DFT results

When Mg-site Al in ZnMgCl4 (P-4m2) (1/4 substitution) is calculated with GGA-PBEsol (remark: doubtful: the moment doesn't fit the electron count, so bands are partly filled on this k-mesh), the cell spin magnetic moment is 0.778 Bohr magnetons and the max. atomic spin moment ms is 0.587 Bohr magnetons.
When In-site Pb in AlGaIn2O6 (P-6m2) (1/6 substitution) is calculated with r²SCAN (remark: doubtful: it includes the strain energy of another functional's geometry), the ΔE_sub is 2.96 eV.
When a neutral interstitial B atom in 2H-NbS2 (calculated in a cell of 24 atoms) is calculated with rSCAN, the density of states N(E) averaged over approximately EF ± 0.4 eV is 0.446 states/eV per atom.
Measurements on MnFe2O4 (Fd-3m) find a saturation moment per atom of 0.657 μB (spinel, 0 K). We ran GGA-PBEsol on jacobsite (MnFe2O4) (remark: not the ground state) and found that its magnetic moment is 1.00 μ_B/atom.
When the (100) surface of ZrSiTe (P4/nmm) (3.7 Å film) is calculated with GGA-PBE (remark: doubtful: it includes the strain energy of another functional's geometry), the surface energy γ is 0.95 J m-2.
We ran GGA-PBEsol on NbSiC2 (P63mc) and found that its density of states N(E) averaged over approximately EF ± 0.4 eV is 0.403 states/eV per atom.
When a (0001)-oriented surface of ilmenite-type SnMgO3 (14.1-Å-thick slab) is calculated with GGA-PBEsol, the surface energy γ is 0.97 J m-2.
When a (110)-oriented surface of LiPd2Mn (Fm-3m) (8.5-Å-thick slab) is calculated with PW91 (remark: doubtful: it includes the strain energy of another functional's geometry), the surface energy γ is 1.19 J m-2.
We ran HSE03 on a (110)-oriented surface of PbTlI3 (Cmcm) (13.1-Å-thick slab) and found that its E_vac − E_CBM is 3.50 eV.
We ran r2SCAN+D3(BJ) on a sheet of Janus SnSSe (P3m1) (2 layers) (remark: doubtful) and found that its E_vac − E_CBM is 5.04 eV.
When a substitutional In atom (site 1 of 2) in 4H-Ge (12.5% In doping) is calculated with r²SCAN (remark: doubtful), the cell spin magnetic moment is 0.237 Bohr magnetons and the max. atomic spin moment ms is 0.089 Bohr magnetons.
We ran GGA-PBE on a neutral vacancy on the Ni sublattice in NiO (R-3m) (calculated in a cell of 28 atoms) and found that its average outward relaxation of the first-neighbor shell around the defect is 0.186 angstrom and its maximum change in position of a host atom is 0.188 angstrom.
When a sheet of Sn2S3Se (Pm) (1 layer) is calculated with HSE06@PBE (remark: doubtful), the IP is 6.92 eV.
When Au8Pd4In3Bi (I4/mmm) is calculated with GGA-PBEsol, the density of states N(E) averaged over approximately EF ± 0.4 eV is 0.388 states/eV per atom and the energy relative to the composition-weighted average of Au2PdIn and Au2PdBi in their P4/mmm forms is 9.600 meV/atom.
When SnSi2Ge3 (P3m1) is calculated with GGA-PBEsol, the lowest optical-branch frequency at the BZ center (negative for an imaginary mode) is 48.55 1/cm.
We ran GGA-PBE on CsCl-type AlIr (remark: doubtful) and found that its density of states N(E) averaged over approximately EF ± 0.4 eV is 0.252 states/eV per atom.
We ran HSE06@PBE on a (010)-oriented surface of SnGe2Te3 (Cm) (6.5-Å-thick slab) and found that its calculated band gap Eg is 0.84 eV.
When Cs4F2ICl (P4/m) is calculated with GGA-PBEsol, the volume per atom is 34.9 Å³/atom.
When a (11-20)-oriented surface of AlGaAsSb (P3m1) (8.3-Å-thick slab) is calculated with GGA-PBEsol, the IP is 5.05 eV.
Experimentally, TaN (phase not stated) has a work function of 4.3 eV (film, approximate, gate metal). We ran PW91 on a (10-10)-oriented surface of TaN (P-62m) (10.6-Å-thick slab) and found that its electron work function is 3.47 eV.
We ran GGA-PBE on a (001)-oriented surface of B33 NiHf (6.1-Å-thick slab) and found that its surface energy γ is 2.04 J m-2.
When the neutral Se self-interstitial in Zn4SSe2Te (P3m1) (calculated in a cell of 32 atoms) is calculated with HSE06@PBE, the calculated max. energy gap near EF is 1.327 eV and the calculated energy gap between occupied and unoccupied states is 1.327 eV.
When a neutral vacancy on the W sublattice (next to 2 Ge and 8 Si) in W3Ge2Si4 (Fmm2) (calculated in a cell of 27 atoms) is calculated with LDA, the density of states N(E) averaged over approximately EF ± 0.4 eV is 0.189 states/eV per atom.
When a (10-10)-oriented surface of NbTi2N3 (P-3m1) (7.8-Å-thick slab) is calculated with GGA-PBEsol, the electron work function is 4.01 eV.